Task: estimate the r2SCAN+rVV10 result for wurtzite CdSe [P63mc].
Answer: mass per unit volume 5.59 g/cm^3, E_hull (compound itself excluded from the hull) -376 meV atom⁻¹ and E_coh 2.74 eV/atom
When CdSe (P63mc) is measured, the density is 5.6738 g/cm³ (wurtzite, 298 K, X-ray density) and the cohesive energy is 2.46 eV per atom (Born-Haber cycle).

Q: What does r2SCAN give for YCoAl5 [P4/mmm, #123]?
A: The total magnetic moment per atom is 0.0 Bohr magnetons per atom.

Task: estimate the r2SCAN result for the (213) HgCd3In2As2S4 surface [Pm, #6].
Answer: surface formation energy 0.5 J m⁻²

Task: estimate the evGW0 from r2SCAN result for zinc-blende beryllium oxide.
Answer: smallest direct gap from eigenvalue self-consistent GW0 11.47 eV
Experiment gives BeO (P63mc) a band gap of 10.59 eV (ground-state structure, not zinc-blende; at Γ).

Task: estimate the r2SCAN+rVV10 result for PbGeTe2 [R3m].
Answer: cell volume per atom 30 Å3/atom

Q: What does vdW-DF-cx give for Mo3N2 [P63/mmc, #194]?
A: The heat of formation is -0.5 eV/atom.

Q: What does Boltzmann equation in PET-OMat, on a structure that the potential relaxed and DFT didn't give for Nd3Mn5O14 [Cm] (temperature: 300)?
A: The relative coherence contribution to the lattice thermal conductivity at room temperature (BTE, machine-learned potential) is 34.99 %, the MLIP-BTE ratio of four-phonon to total scattering for heat-conducting modes at room temperature is 10.4 %, the phonon MFP at 50% of cumulative κ_L at room temperature from the Boltzmann transport equation with an MLIP is 6.7 nm, the a-axis lattice thermal conductivity at room temperature (BTE, machine-learned potential) is 2.41 W m-1 K-1, the b-axis lattice thermal conductivity at room temperature (machine-learned interatomic potential, phonon BTE) is 1.57 W m-1 K-1 and the κ_L along c at room temperature (MLIP-BTE) is 2.12 W m-1 K-1.

Task: estimate the r2SCAN result for LiAl3SiSb2 [P3m1, #156].
Answer: total magnetic moment per atom 0.0 Bohr magnetons per atom

Q: What does HSE06 give for GdZr2Ni2RuSb3 [P3m1, #156]?
A: The calculated E_g is 0.8 eV.

Task: estimate the r2SCAN+rVV10 result for NbRhGe [Pnma, #62].
Answer: heat of formation -0.7 eV/atom

Q: What does r2SCAN+rVV10 give for the (130) RbCeCuSe3 surface [Cmcm, #63]?
A: The surface formation energy is 0.5 J m⁻².

Q: What does r2SCAN's bands fitted to HSE06's (with spin-orbit coupling) give for KInO2 [R-3m] (temperature: 600, bands: hse06, doping: 21)?
A: The E_g used (HSE06+SOC, < 0 for band overlap) is 3.72 eV.

Task: estimate the r2SCAN result for 4H-zinc sulphide (temperature: 300).
Answer: c-axis phonon thermal conductivity κ_ph at room temperature (Boltzmann transport equation, r²SCAN meta-GGA) 30.05 W m-1 K-1
In experiments on ZnS (cubic, F-43m), the thermal conductivity is 27 W/(m K) (single crystal, undoped).

Task: estimate the r2SCAN result for manganese carbodiimide [P63/mmc, #194].
Answer: compression modulus 103 GPa

Task: estimate the r2SCAN result for FeCo2Si6 [P-3m1, #164].
Answer: cell volume per atom 13 Å3/atom

Q: What does perturbation theory (r2SCAN) give for HgZnAs4 [P41, #76] (temperature: 600, bands: hse06, carriers: electrons, doping: 19)?
A: The electronic relative permittivity ε_el provided to AMSET is 12.8.

Q: What does HSE06 give for Cs3VTe3S [Pnma, #62]?
A: The calculated E_g is 1.8 eV.

Task: estimate the r2SCAN result for LiCaBr5 [Pnma, #62].
Answer: electronic dielectric constant 4.11, frequency of the lowest-lying optic mode at the zone centre 26 cm-1 and highest Γ-point phonon frequency including LO–TO splitting 332 cm-1

Q: What does r2SCAN give for Ba2MoO5 [P212121]?
A: The hydrostatic charge constant (d_h) is 0.0 pC/N, the maximum shear-mode piezoelectric charge coefficient is 2.9 pC/N and the highest piezoelectric coupling k² for thickness-shear vibration is 0.1 %.

Task: estimate the Boltzmann equation in r2SCAN result for Be6SiO8 [Cmc21].
Answer: r2SCAN BTE coherent share of κ_lat at room temperature 0.71 %, anisotropy factor κ_lat(max)/κ_lat(min) at room temperature from the BTE with the r2SCAN meta-GGA 1.84, r2SCAN phonon thermal conductivity κ_ph in the direction of poorest heat conduction at room temperature 67.6 W m-1 K-1, mean phonon Γ/ω at room temperature (r2SCAN BTE) 0.25 % and BTE-calculated mean phonon thermal conductivity κ_ph at room temperature using the r²SCAN functional 91.25 W m-1 K-1

Q: What does r2SCAN, from the Fermi surface give for VO2 [P-3m1]?
A: The direction-averaged plasma frequency is 1.72 eV.

Task: estimate the Boltzmann equation in the hybrid HSE06 result for CdBe4Te5 [I-4m2, #119] (temperature: 300).
Answer: average lattice thermal conductivity at room temperature from the Boltzmann transport equation (HSE06) 12.25 W m-1 K-1, lowest directional lattice thermal conductivity at room temperature from the Boltzmann transport equation with HSE06 5.95 W m-1 K-1, ratio of largest to smallest principal lattice thermal conductivity at room temperature from the phonon Boltzmann equation at the HSE06 level 2.59, average fractional linewidth Γ/ω at room temperature from the HSE06 phonon BTE 0.60 % and fractional contribution of the wave-like channel to κ_ph at room temperature (BTE, HSE06 force constants) 0.66 %

Q: What does r2SCAN give for Cs2MgCl4 [Fd-3m]?
A: The total magnetic moment per atom is 0.0 Bohr magnetons per atom.

Task: estimate the r2SCAN result for the (111) Zr8N7 surface [C2/m, #12].
Answer: workfunction 3.2 eV